First-principles data

a-InGaZnO$_{4}$, Ga atom (neighbours O at 1.81, 1.84 and 1.96 Å; nearest metal Ga at 2.98 Å; 1.98 Å from the defect) with the most spin in its sphere at an O vacancy (charge +1; the missing O was bonded to 1 In, 2 Ga and 1 Zn; nearest metals Ga at 2.0 Å, In at 2.4 Å, Ga at 2.5 Å, Ga at 2.8 Å and Zn at 2.9 Å)
functional: HSE06 on r²SCAN geometries
remark: a learned potential made the glass; it may ionize in a larger cell; this form is never the stable one in HSE06
l = 0 component of the spin population in the atom's PAW augmentation sphere: 0.123 electrons
l = 1 projected spin population in the atom's PAW augmentation sphere: 0.102 electrons
d-orbital spin population in the atom's PAW sphere: 0.007 electrons